Simulation summary

Co(0001)-adsorbed Si(CH<sub>3</sub>)<sub>2</sub>(N(C(CH<sub>3</sub>)(NCH<sub>3</sub>))(CH<sub>3</sub>))
functional: rev-vdW-DF2
net Bader charge on the adsorbate: -0.08 e
work function change on adsorption (one adsorbate per 0.85 nm²): -1.83 eV
highest harmonic wavenumber of the adsorbate: 3082 cm-1

reaction Si2Cl6* → 2 SiCl3* on Co/Si-terminated CoSi(100) precovered with 0.6 iPr-dad per nm², 1.56 nm² cell, iPr-dad: 1,4-diisopropyl-1,4-diazabutadiene
functional: harmonic transition-state theory on RPBE//rev-vdW-DF2
remark: an adsorbed state may be short-lived; the saddle is mainly another motion than the bond's breaking; may be too fast, as any rise to the separated fragments isn't counted; further bonds break past the saddle; the reactant is unbound in this method, so this means little
log10 of the forward rate constant in s⁻¹ (200 °C): 9.6
log10 of the forward rate constant in s⁻¹ (300 °C): 10.2
log10 of the forward rate constant in s⁻¹ (400 °C): 10.7